When C on Si's site with added F near the interface of nitrided SiO2 on the polar faces of 4H-SiC (depth 0.7 Å into 4H-SiC measured from interface 1, the (0001) Si face of 4H-SiC facing nitrided SiO₂) is calculated with HISS (remark: one site in one model; one charge is only metastable; the same calculation in HSE06 missed its lab check), the +3/+1 CTL referenced to the 4H-SiC VBM is -0.10 eV and the +2/+1 CTL referenced to the 4H-SiC VBM is -1.95 eV.